Q: What does r²SCAN+rVV10 give for amorphous (Bi0.5La0.5)2O3 (remark: a learned potential made the glass; this method failed its lab check; its conductivities tend to be low)?
A: The κ at 300 K in the Allen-Feldman model is 0.544 W m-1 K-1 and the coefficient of thermal diffusivity at 300 K is 0.282 mm²/s.

Task: estimate the r²SCAN with HSE06's shift result for amorphous Zn35.1Hf9.9O55 (remark: a learned potential made the glass).
Answer: real part of the refractive index at 633 nm 2.031

Task: estimate the r²SCAN+rVV10 result for amorphous C:H (26 at.% H, ρ = 1.792 g/cm³) (remark: a learned potential made the glass; this method failed its lab check; its conductivities tend to be low).
Answer: Allen–Feldman thermal conductivity κ_AF at T = 600 K 1.54 W m-1 K-1

Task: estimate the r²SCAN+rVV10 result for amorphous Al30.5La7.1Si2O60.4 (remark: a learned potential made the glass).
Answer: harmonic specific heat at 100 K 0.204 J/(g K), harmonic specific heat at 150 K 0.329 J/(g K), harmonic specific heat at 200 K 0.436 J/(g K), harmonic specific heat at 250 K 0.524 J/(g K), harmonic specific heat at 300 K 0.592 J/(g K) and harmonic specific heat at 400 K 0.687 J/(g K)

Q: What does DFT (r2SCAN) give for amorphous W62N38 (remark: a learned potential made the glass; this method failed its lab check)?
A: The total thermal conductivity λ at T = 100 K is 1.45 W m-1 K-1, the total thermal conductivity λ at T = 150 K is 2.03 W m-1 K-1, the total thermal conductivity λ at T = 200 K is 2.58 W m-1 K-1, the total thermal conductivity λ at T = 250 K is 3.13 W m-1 K-1, the total thermal conductivity λ at T = 400 K is 4.76 W m-1 K-1 and the total thermal conductivity λ at T = 500 K is 5.85 W m-1 K-1.

Task: estimate the DFT (r2SCAN) result for an O self-interstitial (O_i) in amorphous Nb2O5 (mean over sites, Fermi level at the valence band's top, against O2 molecules) (remark: the same calculation in HSE06 failed its lab check; a learned potential made the glass).
Answer: formation energy E^f[X^q] at q = +1 -0.20 eV, formation energy E^f[X^q] at q = 0 0.69 eV, formation energy E^f[X^q] at q = -1 2.34 eV and formation energy E^f[X^q] at q = -2 3.04 eV

Q: What does DFT (r2SCAN) give for amorphous titanium-copper-iridium-cobalt (52 at.% Ti, 30 at.% Cu, 13 at.% Ir and 5 at.% Co) (remark: a learned potential made the glass)?
A: The density (d) is 8.097 g/cm3, the mean number of nearest neighbours is 12.373, the bond length (mean) is 2.760 Å and the formation energy E_f is -0.244 eV/atom.

Q: What does r²SCAN+rVV10 give for amorphous Si29.8Sr2.8Al2.1O65.4 (remark: a learned potential made the glass; the cells have voids; this method failed its lab check; its conductivities tend to be low)?
A: The Allen–Feldman thermal conductivity κ_AF at T = 100 K is 0.450 W m-1 K-1, the Allen–Feldman thermal conductivity κ_AF at T = 150 K is 0.626 W m-1 K-1, the Allen–Feldman thermal conductivity κ_AF at T = 200 K is 0.749 W m-1 K-1, the Allen–Feldman thermal conductivity κ_AF at T = 250 K is 0.839 W m-1 K-1, the Allen–Feldman thermal conductivity κ_AF at T = 400 K is 1.00 W m-1 K-1 and the Allen–Feldman thermal conductivity κ_AF at T = 500 K is 1.06 W m-1 K-1.